Computed values

- gaseous SnI: PBE0-D3(BJ) (remark: spin-orbit coupling is treated only roughly) Sn-I bond length (central atom to ligand) 2.717 Å, intrinsic atomic orbital partial charge on the central tin 0.21 e, net atomic charge of the central tin atom by Bader partitioning 0.47 e
- aqueous cleavage of the Si-N bond of Si(OH)-NH at a corner of the cage Si4(NH)6, whose other corners bear H (a cluster model of silicon nitride) by water, 3 further explicit waters, in pure water, direct path with no adduct: B3LYP-D4/C-PCM (remark: this method missed its lab check; ωB97M-V's Si-N barriers are far below those from measured etch rates) ΔG at 25 °C from the lower to the upper of the two points defining the ωB97M-V barrier 44.4 kJ/mol